Simulation summary

* KZn4P3 (#166): r2SCAN meta-GGA magnetic moment 0.00 μB per atom
* K2Cr5O12 (F-43m): r2SCAN meta-GGA volume 17.0 Å³ per atom
* ScPtCd (Cmcm): r2SCAN meta-GGA formation energy -0.88 eV per atom
* Tl4SiS4 (#82): GGA-PBE magnetic moment 0.00 μB per atom
* S3O4Br6 (C2): HSE06 hybrid DFT calculated band gap 3.31 eV
* CaMgP2Se6 (#2): r²SCAN+rVV10 magnetic moment 0.00 μB per atom
* perovskite CeFeO3: r2SCAN meta-GGA calculated least direct gap 0.40 eV
* Rb4Mg2FeCl11 (#38): r²SCAN+U+rVV10 calculated band gap 1.01 eV